Simulation summary

Crystal & Symmetry & Case & Theory & Remark & Calculated band gap [eV] & experiment \\
\hline
ScVB$_4$ & P6/mmm, #191 & - & LDA & - & 0.00 & - \\
ScGaN2 & Amm2 & on the lattice of ScInN2 & HSE06 & - & 1.13 & - \\
MgCdZn$_2$O$_4$ & P-42m, #111 & - & evGW0@r²SCAN & - & 2.54 & - \\
VMn$_2$Zn & P4/mmm, #123 & - & AM05 & doubtful & 0.00 & - \\
In$_3$BN$_2$P$_2$ & P-4m2, #115 & (001) in-plane biaxial strain of -1.5% & HSE06 & - & 0.00 & - \\
Cu$_3$Ir$_4$Si$_2$ & P-3m1, #164 & - & HISS & - & 0.00 & - \\
HfMoSn$_2$S$_8$ & C2/m, #12 & under an applied pressure of 1 GPa & HSE06 & - & 0.00 & - \\
Mg$_4$STe$_3$ & Pmm2, #25 & - & HSE06 & - & 2.66 & - \\
Sc$_3$CuIn$_3$Si$_2$ & P-62m, #189 & - & PBEsol & - & 0.00 & - \\
TiSnO$_4$ & Cmmm, #65 & - & GLLB-SC & - & 3.84 & - \\
SbCrF$_6$ & R-3, #148 & - & PBEsol & - & 1.58 & - \\
V$_2$Ir$_3$Al & P4/mmm, #123 & - & LDA & - & 0.00 & - \\
PNO & Cc, #9 & - & HSE06 & - & 6.73 & - \\
Li$_2$BeSiTe$_4$ & I-4, #82 & under an applied pressure of 4 GPa & PBEsol & - & 1.13 & - \\
CuAgCdSiSe$_2$Te$_2$ & P1, #1 & - & HSE06 & - & 1.27 & - \\
Au$_3$B$_2$ & R-3c, #167 & in the Pt$_3$B$_2$ lattice & PBEsol & - & 0.00 & - \\
In3Al2P3Sb2 & Imm2 & - & HSE06 & - & 0.73 & - \\
Pd6HfSn & Fm-3m & - & HSE06 & - & 0.00 & - \\
LiCuS & F-43m & - & PBEsol & - & 0.97 & LiCuS (phase not stated): optical gap 2.5 eV (assuming forbidden direct transition, sputtered film, optical transmission and reflection) \\
MnCuP$_4$ & P2/m, #10 & - & HSE06 & - & 0.00 & - \\
HfPdIn & Cmcm, #63 & - & HSE06 & - & 0.00 & - \\
rock-salt magnesium selenide & - & [110]–[001] shear strain: +1.8% & GW (G₀W₀@PBE) & - & 2.86 & unstrained MgSe (zincblende, F-43m): band gap 4.0 eV \\
Na$_2$Li$_2$HfO$_4$ & C2/m, #12 & - & r²SCAN+D3(BJ)-ATM & - & 3.86 & - \\
NbCoPtSi2 & I-4m2 & - & HSE06 & - & 0.00 & - \\